{"compound": "Li3B7O12", "space_group": "P-1", "method": "r2SCAN shifted to the HSE06 gap", "refractive index at long wavelengths": 1.55, "electronic permittivity": 2.42, "refractive index at 589 nm": 1.56, "birefringence at long wavelengths": 0.049, "birefringence at 589 nm": 0.050, "Abbe number": 89}
{"compound": "ScH2Br3", "space_group": "P63/mmc", "method": "r2SCAN+rVV10 shifted to the HSE06 gap", "refractive index at long wavelengths": 1.82, "electronic permittivity": 3.31, "refractive index at 589 nm": 1.88, "birefringence at long wavelengths": 0.116, "birefringence at 589 nm": 0.137, "Abbe number": 17}
{"compound": "ErPaMoO6", "space_group": "P42nm", "method": "r2SCAN shifted to the HSE06 gap", "refractive index at long wavelengths": 2.23, "electronic permittivity": 4.98, "refractive index at 589 nm": 2.35, "birefringence at long wavelengths": 0.162, "birefringence at 589 nm": 0.122, "onset of direct absorption at 1 per μm [eV]": 1.84}
{"compound": "Y6ReO12", "space_group": "R-3", "method": "r2SCAN shifted to the HSE06 gap", "refractive index at long wavelengths": 2.06, "electronic permittivity": 4.25, "refractive index at 589 nm": 2.08, "birefringence at long wavelengths": 0.044, "birefringence at 589 nm": 0.024, "onset of direct absorption at 1 per μm [eV]": 1.79}
{"compound": "Sc3O3N", "space_group": "P21/m", "method": "r2SCAN shifted to the HSE06 gap", "refractive index at long wavelengths": 2.25, "electronic permittivity": 5.08, "refractive index at 589 nm": 2.34, "birefringence at long wavelengths": 0.104, "birefringence at 589 nm": 0.143, "onset of direct absorption at 1 per μm [eV]": 3.16}
{"compound": "K3Ca(CO3)(PO4)", "space_group": "P21/m", "method": "r2SCAN shifted to the HSE06 gap", "refractive index at long wavelengths": 1.55, "electronic permittivity": 2.40, "refractive index at 589 nm": 1.56, "birefringence at long wavelengths": 0.064, "birefringence at 589 nm": 0.067, "Abbe number": 70}
{"compound": "ZnMnAl4Se8", "space_group": "C2", "method": "r2SCAN shifted to the HSE06 gap", "refractive index at long wavelengths": 2.34, "electronic permittivity": 5.47, "refractive index at 589 nm": 2.45, "birefringence at long wavelengths": 0.006, "birefringence at 589 nm": 0.006, "Abbe number": 16}
{"compound": "PbGd2F8", "space_group": "C2/m", "method": "r2SCAN shifted to the HSE06 gap", "refractive index at long wavelengths": 1.68, "electronic permittivity": 2.81, "refractive index at 589 nm": 1.69, "birefringence at long wavelengths": 0.029, "birefringence at 589 nm": 0.029, "Abbe number": 61}
{"compound": "Sn2As2Te5", "space_group": "P-3m1", "method": "r2SCAN+rVV10 shifted to the HSE06 gap", "refractive index at long wavelengths": 8.66, "electronic permittivity": 75.1, "refractive index at 589 nm": 4.31, "birefringence at long wavelengths": 1.069, "birefringence at 589 nm": 0.297, "onset of direct absorption at 1 per μm [eV]": 0.30}
{"compound": "C3H9AlCl2OSi", "space_group": "P21/c", "method": "r2SCAN+rVV10 shifted to the HSE06 gap", "refractive index at long wavelengths": 1.55, "electronic permittivity": 2.41, "refractive index at 589 nm": 1.57, "birefringence at long wavelengths": 0.019, "birefringence at 589 nm": 0.020, "Abbe number": 58}
{"compound": "K2AlCl4F", "space_group": "P4/mmm", "method": "r2SCAN+rVV10 shifted to the HSE06 gap", "refractive index at long wavelengths": 1.59, "electronic permittivity": 2.54, "refractive index at 589 nm": 1.61, "birefringence at long wavelengths": 0.053, "birefringence at 589 nm": 0.056, "Abbe number": 59}
{"compound": "RbSrNpCl6", "space_group": "P-31c", "method": "r2SCAN+rVV10 shifted to the HSE06 gap", "refractive index at long wavelengths": 1.60, "electronic permittivity": 2.56, "refractive index at 589 nm": 1.62, "birefringence at long wavelengths": 0.036, "birefringence at 589 nm": 0.041, "Abbe number": 45}